Computed values

At the PBEsol level, the (11-20) surface of SrZnOTe (P63mc) (8.3 Å film) shows a surface energy of 0.49 J/m2.